Within GGA-PBE, the (11-20) surface of Al2PAs (R3m) (5.9 Å film) is found to have a CBM depth below vacuum of 5.18 eV. Within DFT-LDA, a free-standing 2D crystal of CdI2-type HfSe2 (number of layers: 5) is found to have a CBM depth below vacuum of 5.42 eV.